Within PBEsol, an Ag-for-Mn substitution (AgMn) in defect chalcopyrite manganese selenogallate (1-in-5 replacement) is found to have an energy of substitution of 0.72 eV.

A (101) film of V8Pt (about 11 Å thick ({310} on the underlying cubic axes)) was studied in vdW-DF2, where its work function equals 4.11 eV.

Au substituting for Mg (14-fold site) in BaMg6Al2 [P4/mmm] (8.33% Au) was studied in LDA, where its DOS near E_F (about ±0.4 eV) equals 0.456 states/eV per atom.

YLuNi2In4 [Amm2] was studied in LDA, where its DOS near E_F (about ±0.4 eV) equals 0.466 states/eV per atom.

Within HSE06, the neutral Sc vacancy (VSc) (next to 6 Ga, 2 In and 6 Sc) in Sc6InGa5 [Immm] (24 atoms per supercell) is found to have a DOS near E_F (about ±0.4 eV) of 0.440 states/eV per atom.

The neutral Ta vacancy (VTa) (4-fold site) in TaMoS3Te [Pm] (24 atoms per supercell) was studied in r²SCAN+rVV10, where its DOS near E_F (about ±0.4 eV) equals 0.227 states/eV per atom.

A Hf-for-Zr substitution (HfZr) in ZrSn2O6 [P-31m] (1-in-6 replacement) was studied in HSE06, where its theoretical largest E_g near the Fermi energy equals 5.070 eV and its theoretical energy of the lowest unoccupied state relative to the highest occupied state equals 5.070 eV.

the (110) PtGaAl4 surface [I41/amd] (10.5 Å slab) was studied in r²SCAN, where its specific surface energy equals 1.35 J/m2.

A P-for-Ge substitution (PGe) (next to 1 Ge, 1 Si and 2 Sn) in ordered Sn0.4Si0.2Ge0.4 [Cm] (with 12.5% phosphorus) was studied in TM, where its DOS near E_F (about ±0.4 eV) equals 0.251 states/eV per atom.

Within HSE06, a neutral Al interstitial (Al_i) in Ga5AlSb6 [Pm] (24-atom simulation cell, with respect to the elemental phases) (remark: doubtful: it includes the strain energy of another functional's geometry) is found to have a formation enthalpy of 2.15 eV.

Within WC, a Pd-for-Ag substitution (PdAg) in Ti2Ag [I4/mmm] (1-in-9 replacement) is found to have a DOS near E_F (about ±0.4 eV) of 0.796 states/eV per atom.

RhAgTe4 [P2/m] was studied in SevenNet-0 (machine-learned potential), where its lowest Γ-point phonon frequency excluding acoustic modes (imaginary reported as negative) equals 28.89 cm⁻¹.

Within PBEsol+DMFT, a Mn-for-Mo substitution (MnMo) (site 1 of 2) in Mo2GaC [R3m] (with 7.14% manganese) is found to have a largest persistent d-electron local moment in the paramagnet of 2.291 μ_B and a largest instantaneous d-electron local moment of 2.789 μ_B.

Within r²SCAN, a Sn-for-Ge substitution (SnGe) in chalcopyrite zinc germanium diphosphide (1-in-16 replacement) is found to have a cell length a of 5.460 Å, a lattice constant c of 10.77 Å, an average bond length at the dopant site (4 nearest neighbors) of 2.486 Å and a relative change in volume per atom of 0.837 %.

Within optB88-vdW, Cd6S5O [R3] is found to have a reciprocal of the direction-averaged inverse hole effective mass of 0.279 m_e.

Within PBEsol, the (110) TaNbCrFe surface [P4mm] (6.5 Å slab) is found to have a specific surface energy of 2.88 J/m2.

The neutral Cd vacancy (VCd) in Ca2CdSbBi [Cmc21] (30-atom simulation cell, with respect to the elemental phases) was studied in rev-vdW-DF2, where its formation enthalpy equals 1.14 eV.

A two-dimensional crystal of Sr2TeBr2 [R-3m] (1L) was studied in HSE06+D3, where its EA equals 2.65 eV.

Neutral I on the Pb site (IPb) in La2PbI2 [R-3m] (35-atom simulation cell, with respect to the elemental phases) was studied in HSE06+D3(BJ) (remark: doubtful: it includes the strain energy of another functional's geometry), where its formation enthalpy equals -1.17 eV.

A Ge-for-N substitution (GeN) in AgH4WNS4 [I-4] (1-in-4 replacement) was studied in TASK, where its reflectance (589 nm) equals 19.38 %, its refractive index n (λ = 589 nm) equals 2.572, its 589 nm extinction coefficient equals 0.025, its refractive index n (λ = 193 nm) equals 1.931 and its 193 nm extinction coefficient equals 1.178.

ordered Ga0.2Al0.8P0.4Sb0.6 [Cm] was studied in SevenNet-l3i5 (machine-learned potential), where its cell volume per atom equals 25.9 Å3/atom.

Within PET-MAD-S 1.6 (machine-learned potential), Li2HgHF6 [C2/m] is found to have a cell volume per atom of 10.7 Å3/atom.

Within PBEsol, the (100) surface of PtNi4Cu4 [I4/mmm] (15.2 Å film) is found to have a DOS near E_F (about ±0.2 eV) of 1.183 states/eV per atom, an electron spin polarization in an energy window around E_F of -30.96 % and a largest on-site spin moment of 0.600 μ_B.

Within r²SCAN+rVV10, a Mo-for-Nb substitution (MoNb) in NbOBrI2 [C2/m] (1-in-6 replacement) is found to have a cell length a of 14.06 Å, a b lattice parameter of 3.830 Å, a lattice constant c of 12.14 Å, an average bond length at the dopant site (2 nearest neighbors) of 1.879 Å and a relative change in volume per atom of -0.510 %.